Relaxed structures from a DFT study of the reaction CO2* → CO* + O* on Mo(321) precovered with 9.0 CO per nm²

They can include metastable forms and reference structures, such as a clean host or a free molecule. Learned potentials proposed many of the starting structures, and made any amorphous part.

A slab (C10Mo66O10), relaxed in rev-vdW-DF2 with the first 30 atoms held:
86
Lattice="9.9571 0 0 -1.9914 11.1768 0 0 0 25" pbc="T T F"
Mo 0 0 6
Mo 7.966 1.863 6
Mo 5.974 3.726 6
Mo 3.983 5.588 6
Mo 1.991 7.451 6
Mo 0 9.314 6
Mo 2.987 0.532 6.841
Mo 0.996 2.395 6.841
Mo 8.961 4.258 6.841
Mo 6.97 6.121 6.841
Mo 4.978 7.983 6.841
Mo 2.987 9.846 6.841
Mo 5.974 1.065 7.683
Mo 3.983 2.927 7.683
Mo 1.991 4.79 7.683
Mo 0 6.653 7.683
Mo 7.966 8.516 7.683
Mo 5.974 10.379 7.683
Mo 8.961 1.597 8.525
Mo 6.97 3.46 8.525
Mo 4.978 5.322 8.525
Mo 2.987 7.185 8.525
Mo 0.996 9.048 8.525
Mo -0.996 10.911 8.525
Mo 3.983 0.266 9.366
Mo 1.991 2.129 9.366
Mo 0 3.992 9.366
Mo 7.966 5.854 9.366
Mo 5.974 7.717 9.366
Mo 3.983 9.58 9.366
Mo 6.966 0.803 10.199
Mo 4.962 2.677 10.199
Mo 2.976 4.532 10.197
Mo 1.014 6.383 10.201
Mo -0.973 8.233 10.191
Mo 6.985 10.087 10.186
Mo 5.986 5.028 11.014
Mo 0.046 10.63 11.022
Mo 0.049 1.323 11.056
Mo 7.995 3.175 11.085
Mo 4.016 6.918 11.08
Mo 2.035 8.771 11.094
Mo 1.017 3.71 11.839
Mo 5.01 0.015 11.872
Mo 3.039 1.871 11.928
Mo -0.971 5.55 11.91
Mo 6.974 7.393 11.919
Mo 4.991 9.323 11.9
Mo 8.026 9.771 12.647
Mo 8.032 0.438 12.689
Mo 5.999 2.345 12.732
Mo 4.01 4.282 12.735
Mo -0.013 7.91 12.709
Mo 2.03 6.068 12.845
Mo 0.937 0.965 13.539
Mo 5.03 6.698 13.479
Mo 3.068 8.536 13.508
Mo 8.864 2.868 13.559
Mo 6.915 4.805 13.672
Mo 1.036 10.389 13.665
Mo -0.125 5.267 14.309
Mo 6.031 9.134 14.314
C 7.24 1.671 14.396
Mo 1.724 3.364 14.372
Mo 3.919 11.055 14.389
Mo 3.902 1.961 14.534
C 5.229 3.761 14.45
Mo 8.067 7.38 14.493
C 7.517 10.994 14.539
C -0.264 9.008 14.569
C 1.941 6.84 14.719
C 7.823 5.277 15.331
C 3.269 0.033 15.435
O 6.954 1.309 15.592
O 4.948 3.314 15.638
O 7.025 10.558 15.6
C 0.583 2.384 15.742
O -0.801 8.727 15.677
C 4.246 9.553 15.666
O 1.996 7.317 15.808
C 2.309 4.301 16.093
O 8.589 5.892 16.14
O 3.438 0.712 16.427
O 4.748 8.751 16.408
O 0.023 1.996 16.692
O 2.607 4.756 17.108
